Simulation summary

DFT-HSE06 run on Cr3Al in Pm-3n, In_Al center, 25% In finished: near-Fermi-level density of states (DOS, window half-width ≈ 0.4 eV) = 0.516 states/eV per atom
EV93 run on PtAgCu2 in P4/mmm finished: near-Fermi-level density of states (DOS, window half-width ≈ 0.2 eV) = 0.346 states/eV per atom, Fermi velocity averaged over the Fermi surface = 7.959 10⁵ m/s
DFT-HSE06 run on Au3In3Sn in R-3, Bi substituting for Sn, 1 in 4 finished: near-Fermi-level density of states (DOS, window half-width ≈ 0.4 eV) = 0.341 states/eV per atom
DFT-r2SCAN run on MgPtIn4 in I4/mcm finished: near-Fermi-level density of states (DOS, window half-width ≈ 0.4 eV) = 0.363 states/eV per atom